When an Y2O3(110)/cubic CsPbBr3(110) stack is calculated with r2SCAN+rVV10 with HSE06 band edges, the band offset VBM(film) − VBM(substrate) is -2.51 eV. When Pm-3m BaSnO3(110) on R-3 ZnTiO3(10-14) is calculated with r2SCAN+rVV10 with HSE06 band edges, the band offset VBM(film) − VBM(substrate) is 0.30 eV and the band offset CBM(film) − CBM(substrate) is -1.88 eV. We ran r2SCAN+rVV10 with HSE06 band edges on a CuBSe2(103)/CuAlS2(103) stack (remark: not checked against measurements) and found that its band offset VBM(film) − VBM(substrate) is 0.90 eV and its band offset CBM(film) − CBM(substrate) is 0.11 eV. When a K2MgH4(001)/CaHI(001) stack is calculated with r2SCAN+rVV10 with HSE06 band edges, the band offset VBM(film) − VBM(substrate) is 2.40 eV and the band offset CBM(film) − CBM(substrate) is 3.09 eV. When an InP(110)/SiO2(100) (I-42d) stack is calculated with r2SCAN+rVV10 with HSE06 band edges, the band offset VBM(film) − VBM(substrate) is 3.95 eV and the band offset CBM(film) − CBM(substrate) is -2.49 eV. We ran r2SCAN+rVV10 with HSE06 band edges on a 4H SiC(11-20)/GeAsSe(001) stack and found that its band offset VBM(film) − VBM(substrate) is 0.19 eV and its band offset CBM(film) − CBM(substrate) is 1.05 eV. We ran r2SCAN+rVV10 with HSE06 band edges on Cmc21 Bi2SiO5(100) on P31c Si3N4(10-10) and found that its band offset VBM(film) − VBM(substrate) is -0.74 eV. When an AlPO4(10-10)/SnNb2O6(100) stack is calculated with r2SCAN+rVV10 with HSE06 band edges, the band offset VBM(film) − VBM(substrate) is -6.28 eV and the band offset CBM(film) − CBM(substrate) is -0.92 eV. We ran r2SCAN+rVV10 with HSE06 band edges on a SrMoO4(001)/Si3Ge(110) [diamond structure (100)] stack and found that its band offset VBM(film) − VBM(substrate) is -4.46 eV and its band offset CBM(film) − CBM(substrate) is -0.10 eV. We ran r2SCAN+rVV10 with HSE06 band edges on R-3 NiTiO3(0001) on Pnma Ca2Si(100) and found that its band offset VBM(film) − VBM(substrate) is -2.60 eV and its band offset CBM(film) − CBM(substrate) is 0.89 eV. When a MgO(100)/CuCrO2(1-102) stack is calculated with r2SCAN+rVV10 with HSE06 band edges, the band offset VBM(film) − VBM(substrate) is -1.94 eV and the band offset CBM(film) − CBM(substrate) is 1.49 eV. When a GaAs(110)/cubic PbTiO3(110) stack is calculated with r2SCAN+rVV10 with HSE06 band edges, the band offset VBM(film) − VBM(substrate) is 2.26 eV and the band offset CBM(film) − CBM(substrate) is 0.86 eV. When a hexagonal CuAlO2(10-10)/Si3Ge(110) [diamond structure (100)] stack is calculated with r2SCAN+rVV10 with HSE06 band edges, the band offset VBM(film) − VBM(substrate) is -1.54 eV and the band offset CBM(film) − CBM(substrate) is 1.14 eV. When P63/mmc MoS2(0001) on P63/mmc SrIn2P2(0001) is calculated with r2SCAN+rVV10 with HSE06 band edges, the band offset VBM(film) − VBM(substrate) is -0.37 eV and the band offset CBM(film) − CBM(substrate) is 0.08 eV. When C2/m Ga2O3(100) on C2/c Ba2ZnO3(001) is calculated with r2SCAN+rVV10 with HSE06 band edges, the band offset VBM(film) − VBM(substrate) is -0.90 eV and the band offset CBM(film) − CBM(substrate) is -1.20 eV. When I41/amd BaCu2O2(100) on Cmc21 Zn2PN3(100) is calculated with r2SCAN+rVV10 with HSE06 band edges, the band offset VBM(film) − VBM(substrate) is 0.11 eV and the band offset CBM(film) − CBM(substrate) is -1.52 eV. We ran r2SCAN+rVV10 with HSE06 band edges on Pnma SnS(100) on P63mc CdS(10-10) (remark: this method missed its lab check) and found that its band offset VBM(film) − VBM(substrate) is 1.08 eV and its band offset CBM(film) − CBM(substrate) is 0.12 eV. In experiments on the interface of SnS with CdS, the valence band offset is 1.59 eV (SnS's edge is the higher, film, chemical bath SnS on chemical bath CdS, XPS) and the conduction band offset is 0.49 eV (SnS's edge is the higher, film, chemical bath SnS; from valence offset and gaps, XPS). We ran r2SCAN+rVV10 with HSE06 band edges on a RuGe(100)/Cs2P3(001) stack and found that its band offset VBM(film) − VBM(substrate) is -0.11 eV and its band offset CBM(film) − CBM(substrate) is -0.95 eV. When a KNiF3(100)/Cu2CdSnS4(001) stack is calculated with r2SCAN+rVV10 with HSE06 band edges, the band offset VBM(film) − VBM(substrate) is -1.65 eV and the band offset CBM(film) − CBM(substrate) is 3.53 eV. When a LiAlGe(110)/LaYO3(100) stack is calculated with r2SCAN+rVV10 with HSE06 band edges, the band offset VBM(film) − VBM(substrate) is 4.03 eV and the band offset CBM(film) − CBM(substrate) is -2.00 eV. When a Ba2HfS4(001)/monoclinic HfZrO4(001) [ferroelectric hafnia (100)] stack is calculated with r2SCAN+rVV10 with HSE06 band edges, the band offset VBM(film) − VBM(substrate) is 2.09 eV and the band offset CBM(film) − CBM(substrate) is -2.00 eV. When a ZnGeAs2(110)/AlInP2(112) [zincblende (110)] stack, fit 2 is calculated with r2SCAN+rVV10 with dielectric-dependent hybrid r2SCAN band edges (remark: not checked against measurements), the band offset VBM(film) − VBM(substrate) is 0.85 eV and the band offset CBM(film) − CBM(substrate) is -0.54 eV. When F-43m CdSe(110) on I-42d AgGaTe2(110) is calculated with DFT-HSE06 (remark: not checked against measurements), the band offset VBM(film) − VBM(substrate) is -0.96 eV and the band offset CBM(film) − CBM(substrate) is -0.64 eV. We ran r2SCAN+rVV10 with HSE06 band edges on an InAs(111)A/BaSe3(100) stack and found that its band offset VBM(film) − VBM(substrate) is 1.11 eV and its band offset CBM(film) − CBM(substrate) is -0.46 eV. When Fm-3m PbTe(100) on R-3m YOF(0001) is calculated with r2SCAN+rVV10 with HSE06 band edges, the band offset VBM(film) − VBM(substrate) is 2.92 eV. When a P2O5(100)/BeTe(110) stack is calculated with r2SCAN+rVV10 with HSE06 band edges, the band offset VBM(film) − VBM(substrate) is -6.07 eV and the band offset CBM(film) − CBM(substrate) is -0.84 eV. When a BaSnF6(01-12)/cubic CdSe(110) stack is calculated with r2SCAN+rVV10 with HSE06 band edges, the band offset VBM(film) − VBM(substrate) is -4.50 eV and the band offset CBM(film) − CBM(substrate) is 1.86 eV. We ran DFT-HSE06 on P-4m2 InGaSb2(100) [zincblende (110)] on P-4m2 HgCdTe2(112) [zincblende (110)], fit 4 (remark: not checked against measurements) and found that its band offset VBM(film) − VBM(substrate) is 0.46 eV and its band offset CBM(film) − CBM(substrate) is 0.12 eV. We ran r2SCAN+rVV10 with HSE06 band edges on a rhombohedral MoS2(0001)/BaMgF4(010) stack and found that its band offset VBM(film) − VBM(substrate) is 4.43 eV and its band offset CBM(film) − CBM(substrate) is -3.62 eV. When a HfGeO4(001)/RuSi(100) stack is calculated with r2SCAN+rVV10 with HSE06 band edges, the band offset VBM(film) − VBM(substrate) is -4.29 eV and the band offset CBM(film) − CBM(substrate) is 1.25 eV. We ran DFT-HSE06 on a GaAs(110)/SiGe(110) stack (remark: not checked against measurements) and found that its band offset VBM(film) − VBM(substrate) is -0.31 eV and its band offset CBM(film) − CBM(substrate) is 0.01 eV. When a MoO3(100)/Sr3P4(010) stack is calculated with r2SCAN+rVV10 with HSE06 band edges, the band offset VBM(film) − VBM(substrate) is -2.14 eV and the band offset CBM(film) − CBM(substrate) is -0.43 eV.